Within HSE06 ΔSCF on r2SCAN+rVV10 geometries, a surface Hf atom (bonded to 6 O, and to O of the adsorbate; 1.6 Å below the adsorbate-free surface's top heavy atom; one of 2 alike) beside the adsorbed product of the step O-H* + Si(OEt)4 → O-Si(OEt)3* + EtOH on (-111)-oriented monoclinic HfO2 after surface hydroxylation (2.3 × 10¹⁴ terminal and 2.3 × 10¹⁴ bridging OH groups/cm²) (coverage 0.76 per nm²) (remark: its lab check passed, but had no case like this; its calibration, in a metal, may not carry over; the product may have lower forms; less sure for a transition metal in a compound) is found to have a core-level Hf 4f7/2 binding energy (from the vacuum level of the adsorbate-free surface, calibrated to one measured line) of 21.51 eV.

Within HSE06 ΔSCF on r2SCAN+rVV10 geometries, a Hf atom (in C9H16HfN2; bonded to 2 N and 5 C, and to O of the surface) of the adsorbed product of the step O-Hf(C5H5)(NMe2)2* + H → O-Hf(C5H5)(NMe2)(NMeCH2)* + H2 (earlier: HfCp(NMe2)3 binds at O-H and loses NMe2 as HNMe2) on α-cristobalite SiO2(101) slab with single (Q3) silanols at a coverage of 4.9 nm⁻² (coverage 0.61 per nm²) (remark: its lab check passed, but had no case like this; its calibration, in a metal, may not carry over; the product may have lower forms; less sure for a transition metal in a compound) is found to have a core-level Hf 4f7/2 binding energy (from the vacuum level of the adsorbate-free surface, calibrated to one measured line) of 21.10 eV.

Within r2SCAN ΔSCF on r2SCAN+rVV10 geometries, a Hf atom (in Cl3Hf; bonded to 3 Cl, and to 3 O of the surface) of the adsorbed product of the step O-H* + HfCl4 → O-HfCl3* + HCl on hydroxylated h-La2O3(0001) with 10.0 OH nm⁻² (coverage 0.83 per nm²) (remark: its lab check passed, but had no case like this; one of several forms of this termination; the surface is metastable, as it has a lower form; its calibration, in a metal, may not carry over; the product may have lower forms; a little less sure, as it converged slowly; less sure for a transition metal in a compound) is found to have a core-level Hf 4f7/2 binding energy (from the vacuum level of the adsorbate-free surface, calibrated to one measured line) of 20.24 eV.